DFT (PBEsol) predicts that Ga2ZrSc (space group Pmmm, orthorhombic) has an average DOS within approximately ±0.2 eV of the Fermi level of 0.796 states/eV per atom and a mean Fermi velocity ⟨vF⟩ of 3.424 10⁵ m/s.
DFT (PBEsol) gives PtIrPd2Ge4 (space group Pm, monoclinic) an average DOS within approximately ±0.2 eV of the Fermi level of 0.288 states/eV per atom.
DFT (PBE) gives AlCu2Ni (space group P2/m, monoclinic) an average DOS within approximately ±0.2 eV of the Fermi level of 0.453 states/eV per atom and a mean Fermi velocity ⟨vF⟩ of 5.302 10⁵ m/s.
DFT (PBE) predicts that VWSi2 (space group Pmm2, orthorhombic) has an average DOS within approximately ±0.2 eV of the Fermi level of 0.659 states/eV per atom and a mean Fermi velocity ⟨vF⟩ of 3.539 10⁵ m/s.
DFT (PBE) gives delta-titanium dihydride (space group Fm-3m, cubic) an average DOS within approximately ±0.2 eV of the Fermi level of 0.584 states/eV per atom and a mean Fermi velocity ⟨vF⟩ of 1.880 10⁵ m/s.
r2SCAN meta-GGA gives NiPd2PtSi4 (space group Pm, monoclinic) an average DOS within approximately ±0.2 eV of the Fermi level of 0.264 states/eV per atom.
vdW-DF-cx predicts that a sheet of Cd2FeO6 (remark: doubtful: the run may have ended in a false, metastable or unconverged electronic or spin state) has an average DOS within approximately ±0.2 eV of the Fermi level of 1.065 states/eV per atom, a near-EF spin polarization of -4.56 % and a maximum atom-resolved spin moment of 2.289 μB.
r2SCAN meta-GGA gives ZrN (zirconium mononitride) (space group P6_3/mmc, hexagonal) an average DOS within approximately ±0.2 eV of the Fermi level of 0.326 states/eV per atom.